Simulation summary

Within LDA, MnPd2In in Fm-3m (-0.75% biaxial strain in the (001) plane) is found to have a density of states N(E) averaged over approximately EF ± 0.2 eV of 0.508 states/eV per atom, an avg. Fermi velocity vF of 6.180 10⁵ m/s, an electron spin polarization in an energy window around EF of -26.43 %, a maximum spin magnetic moment on a single atom of 3.658 Bohr magnetons, an energy difference ΔE with respect to the unstrained lattice of 0.409 meV/atom and a direction-averaged in-plane stress σip (positive for tension) of -0.302 GPa. In experiments on unstrained MnPd2In (cubic, Fm-3m), the ordered moment is 4.3 μB (for Mn, 4.2 K).

Within rev-vdW-DF2, GaInScY in F-43m, cubic is found to have a density of states N(E) averaged over approximately EF ± 0.2 eV of 0.559 states/eV per atom and an avg. Fermi velocity vF of 3.826 10⁵ m/s.

Al4NiGe in P4/mmm, tetragonal was studied in LAK, where its density of states N(E) averaged over approximately EF ± 0.2 eV equals 0.277 states/eV per atom.

Within PBEsol+U+SOC, CoFeCaP2 in I-4m2, tetragonal (at the lattice parameters of BaFeCoP2) is found to have a density of states N(E) averaged over approximately EF ± 0.2 eV of 0.460 states/eV per atom.

Within LAK, Al2LaSrSi2 in P-3m1, trigonal is found to have a density of states N(E) averaged over approximately EF ± 0.2 eV of 0.351 states/eV per atom.

Within r2SCAN, LaAu2Si2 in I4/mmm is found to have a density of states N(E) averaged over approximately EF ± 0.2 eV of 0.381 states/eV per atom, a free-carrier plasma energy averaged over all directions of 5.331 eV, an ab-plane unscreened plasma frequency of 5.797 eV, a Drude plasma energy ħω_p along the c axis of 4.247 eV, a ρ0λ averaged over transport directions of 14.17 10⁻¹⁶ Ω m² and a product of resistivity and electron mean free path in the ab plane of 12.19 10⁻¹⁶ Ω m².

Within PBEsol, NbHfC in R3m, rhombohedral (at the lattice parameters of TiNbC) is found to have a density of states N(E) averaged over approximately EF ± 0.2 eV of 0.619 states/eV per atom and an avg. Fermi velocity vF of 4.026 10⁵ m/s.

Within optB88-vdW, PdCd3 in I4/mmm, tetragonal is found to have a density of states N(E) averaged over approximately EF ± 0.2 eV of 0.305 states/eV per atom and an avg. Fermi velocity vF of 10.32 10⁵ m/s.

Within HISS, VSb2 in I4/mcm is found to have a density of states N(E) averaged over approximately EF ± 0.2 eV of 0.368 states/eV per atom.

Within r2SCAN, BaCaZn2Ge2 in P-3m1 is found to have a density of states N(E) averaged over approximately EF ± 0.2 eV of 0.164 states/eV per atom, a free-carrier plasma energy averaged over all directions of 1.514 eV, an ab-plane unscreened plasma frequency of 1.751 eV, a ρ0λ averaged over transport directions of 86.78 10⁻¹⁶ Ω m² and a product of resistivity and electron mean free path in the ab plane of 67.54 10⁻¹⁶ Ω m².

V2CGa MAX phase was studied in HSE06, where its density of states N(E) averaged over approximately EF ± 0.2 eV equals 0.432 states/eV per atom.

Within PBEsol, In2CuAgNi2 in P3m1, trigonal ((11-20) in-plane biaxial strain of -1%) is found to have a density of states N(E) averaged over approximately EF ± 0.2 eV of 0.468 states/eV per atom, an energy difference ΔE with respect to the unstrained lattice of 1.674 meV/atom and a direction-averaged in-plane stress σip (positive for tension) of -1.994 GPa.